the calcium palladium fluoride CaPdF₄ (space group No. 140) was studied in GW (G0W0 from r2SCAN), where its theoretical direct band gap equals 4.91 eV, its Z(VBM) equals 0.77, its QP renormalization factor Z_CBM equals 0.77, its theoretical energy gap including spin-orbit interaction equals 4.88 eV and its theoretical lowest direct bandgap including spin-orbit interaction equals 4.88 eV.
Within HSE06 hybrid DFT, the rubidium potassium cerium chloride Rb₂KCeCl₆ (space group No. 14) is found to have a theoretical direct band gap of 4.87 eV.